DFT results

AlBNAs [P3m1] was studied in PET-MAD-S 1.6 (machine-learned potential), where its lowest zone-center optical phonon frequency (negative if imaginary) equals 26.67 cm-1.

C$_{8}$H$_{4}$N$_{2}$S$_{2}$ [P2$_{1}$/c, No. 14] (at a pressure of 6 GPa) was studied in rVV10, where its lowest zone-center optical phonon frequency (negative if imaginary) equals 53.90 cm-1.

Li$_{2}$ZnTi$_{3}$O$_{8}$ [P2$_{1}$3, No. 198] (+1.6% biaxial strain parallel to (001), zero out-of-plane strain) was studied in r2SCAN, where its lowest zone-center optical phonon frequency (negative if imaginary) equals 84.00 cm-1, its mean electronic dielectric constant ε$_{∞}$ equals 4.555 and its isotropically averaged refractive index n(λ → ∞) equals 2.134.

MoZn$_{4}$Cd$_{2}$ [I4/mmm, No. 139] was studied in PBEsol, where its lowest zone-center optical phonon frequency (negative if imaginary) equals 51.63 cm-1.

Within PBEsol, SrAgAs [Immm] is found to have a lowest zone-center optical phonon frequency (negative if imaginary) of 45.72 cm-1.

NiTa2O6 [Cmmm] was studied in MACE-MPA-0 (machine-learned potential) (remark: not the ground state), where its lowest zone-center optical phonon frequency (negative if imaginary) equals 28.16 cm-1.

Hf$_{3}$Pd$_{4}$Si$_{4}$ [Immm, No. 71] was studied in SevenNet-l3i5 (machine-learned potential), where its lowest zone-center optical phonon frequency (negative if imaginary) equals 44.52 cm-1.

Within HSE06, Li$_{4}$NiN$_{2}$ [Immm, No. 71] (remark: not the ground state) is found to have a lowest zone-center optical phonon frequency (negative if imaginary) of 162.3 cm-1.

Sr$_{3}$Mg$_{2}$Ag$_{2}$Sb$_{4}$ [P-3m1, No. 164] was studied in PBEsol, where its lowest zone-center optical phonon frequency (negative if imaginary) equals 41.35 cm-1.

Within PET-OMAD-S (machine-learned potential), BaAlGe [P-6m2] is found to have a lowest zone-center optical phonon frequency (negative if imaginary) of 43.46 cm-1.

Zr$_{2}$MnPt$_{9}$ [P4/mmm, No. 123] was studied in PBEsol, where its lowest zone-center optical phonon frequency (negative if imaginary) equals 66.53 cm-1.

Within SevenNet-0 (machine-learned potential), UCuP$_{2}$ [P4/nmm, No. 129] is found to have a lowest zone-center optical phonon frequency (negative if imaginary) of 49.98 cm-1.

Nb$_{3}$Co$_{3}$Cu$_{4}$ [P3m1, No. 156] was studied in PET-OMat-S (machine-learned potential), where its lowest zone-center optical phonon frequency (negative if imaginary) equals 34.76 cm-1.

Within PBEsol, Ga3AlBSb5 [R3m] is found to have a lowest zone-center optical phonon frequency (negative if imaginary) of 33.30 cm-1.

Zr4VC4 [I4/m] was studied in PET-OMat-S (machine-learned potential), where its lowest zone-center optical phonon frequency (negative if imaginary) equals 199.7 cm-1.

Within PBEsol, PuGa [R-3m, No. 166] (remark: not the ground state) is found to have a lowest zone-center optical phonon frequency (negative if imaginary) of 80.15 cm-1.